The (011) surface of NiSi [Pnma] (outer planes as cut: Si2/Si2/Ni2/Ni2 at depths of 0.0/1.0/1.7/2.1 Å, axes: 5.2 × 3.4 × 5.6 Å) was studied in RPBE//rev-vdW-DF2 (remark: not checked against measurements; the surface reconstructs far from this termination), where its work function Φ equals 4.38 eV. When NiSi (Pnma) is measured, the work function is 4.84 eV.
Within r2SCAN, substitutional titanium on the hafnium site in ordered Hf0.5Zr0.5O2 [Pc, no. 7] (ordered phase of the alloy, minimum-energy defect configuration at each q) (remark: the supercell may bias an open shell's anisotropy; not checked against measurements) is found to have a lowest diagonal component of the elastic dipole tensor in its principal axes, for charge state -1 and a Fermi level at the valence band edge (positive if it swells the crystal) of -3.4 eV, a middle of the three eigenvalues of the elastic dipole P, charge state q = -1, Fermi level pinned at the VBM, P > 0 for expansion of 0.1 eV and a P_max(q = -1, E_F = E_VBM), largest eigenvalue of the elastic dipole tensor (positive = expansion) of 0.6 eV.
Within r2SCAN+rVV10//rev-vdW-DF2, dissociation of adsorbed SiF3 into SiF2* and F* on Si-terminated C54 TiSi2(111) (remark: the same calculation in rev-vdW-DF2 missed its lab check; the top lies below the separated reactants or products) is found to have a transition-state energy relative to the adsorbed reactant of 0.52 eV.
TbScO3 [Pnma] was studied in LDA, where its static k value (at 0 K) equals 24.2.
Within r2SCAN, the Σ25 (534)[11-2] symmetric tilt grain boundary in CsCl-type NiAl is found to have a nearest-neighbor Al-Al distance (shortest) of 2.65 Å, a minimum Al-Ni distance of 2.30 Å and a nearest-neighbor Ni-Ni distance (shortest) of 2.39 Å.
gaseous OsOF3 (name: trifluorooxoosmium) was studied in CCSD(T)//ωB97X-D3(BJ) (remark: not checked against measurements), where its vertical ionisation energy (VIE) equals 11.37 eV, its adiabatic IP equals 10.70 eV, its EA (vertical) equals 3.06 eV, its AEA equals 3.57 eV and its vertical detachment energy of the anion equals 3.83 eV.
Within LAK + Boltzmann transport with a constant mean free path, alpha-Rh2As (cell and coordinates from the r²SCAN meta-GGA) (remark: the same calculation in r2SCAN missed its lab check) is found to have an ordinary R_H at 295 K (low-field limit, negative if electron-like) of 2.76 ×10⁻¹⁰ m³/C.
Within DD-RSH-CAM, B on Al's site in YAG (Y3Al5O12) [Ia-3d] (on the 24d site with 4 O neighbours at a mean 1.77 Å) (remark: this charge state isn't settled) is found to have a nearest-neighbour distance d_NN of B (neighbour: O), charge 0 of 1.53 Å, a B off-site displacement, q = 0 of 0.00 Å, a nearest-neighbour distance d_NN of B (neighbour: O), charge -2 of 1.52 Å and a B off-site displacement, q = -2 of 1.08 Å.